When a surface O atom (bonded to H and Si, and to Hf of the adsorbate; 3.3 Å below the adsorbate-free surface's top heavy atom) beside intact adsorbed HfBr4 on trimethylsilylated α-cristobalite SiO$_2$(101) (2.4 OSiMe3/nm², 2.4 OH/nm²) (coverage = 0.61/nm2) is calculated with r²SCAN on r²SCAN+rVV10 geometries (remark: one of several forms of this termination), the Bader charge of O (ground state) is -1.48 e and the Bader charge of O (with the core hole, counting its charge) is -0.93 e.